Simulation summary

According to DFT-PBEsol, MoNi3Cu4 (#115) (in the unit cell of CoNi3Cu4) has a mean nearest-neighbour (NN) spacing of 2.445 angstrom and a ⟨d⟩ from the Mo site to its 12 NNs of 2.511 angstrom.
According to DFT-r2SCAN, AuPd2InSn4 (#164) (in the unit cell of AuCu2InSn4) has a mean nearest-neighbour (NN) spacing of 2.723 angstrom and a ⟨d⟩ from the Pd site to its 8 NNs of 2.742 angstrom.